In7Sn2 in P-31m by r²SCAN => lattice constant a 5.733 Å, lattice constant c 8.418 Å
Zr4Zn2In5 in P2/m, Hg substituting for Zn, 25% Hg by r²SCAN => lattice constant a 7.517 Å, lattice constant b 3.203 Å, lattice constant c 9.697 Å, mean distance from the doped site to its 11 nearest neighbours 2.978 Å, change in volume per atom 1.488 %
ZnCdTe2 in #1, zinc-site magnesium (site 3 of 4), 1-in-8 replacement by r²SCAN => lattice constant a 4.475 Å, lattice constant b 8.653 Å, lattice constant c 13.96 Å, mean distance from the doped site to its 4 nearest neighbours 2.783 Å, change in volume per atom 1.094 %
VTe2 in #187 by rVV10 => lattice constant a 3.672 Å, lattice constant c 27.10 Å